Calculated properties

Formula & Case & Functional & Remark & Result \\
\hline
Si(110) with a monolayer of H (one on each outermost Si atom) & etch step (*Si)(*SiH)2Si• + CH2F2(g) → (*Si)(*SiH)2SiF + CH2F(g) (the dangling bond taking F from CH2F2), 1.25 nm² supercell & r²SCAN+rVV10 & its k-points omit Γ, so the gap may be too wide & vacuum-aligned lowest unoccupied level of the product slab, free of gaseous products -3.37 eV \\
Ge(111), with one H on each top Ge atom & etch step (*Ge)GeHF2 + HCl(g) → *GeH + GeHClF2(g) (HCl breaking the last Ge-Ge back bond), 1.25 nm² cell & HSE06-D3(BJ)//r²SCAN+rVV10 & its k-points omit Γ, so the gap may be too wide & vacuum-aligned lowest unoccupied level of the product slab, free of gaseous products -3.05 eV \\
OH-terminated α-cristobalite SiO₂(101) with 4.9 OH nm⁻² as single silanols & reaction O-Al(OiPr)2* + H2O → O-Al(OH)(OiPr)* + iPrOH (co-reactant's ligand exchange; following O-H* + Al(OiPr)3 → O-Al(OiPr)2* + iPrOH; the grafted Al is bonded to one O and one OH of the surface), 1.63 nm² surface cell & HSE06-D3(BJ)//r²SCAN+rVV10 & - & lowest unoccupied energy level of the product slab with respect to vacuum, without any gaseous by-product -1.55 eV \\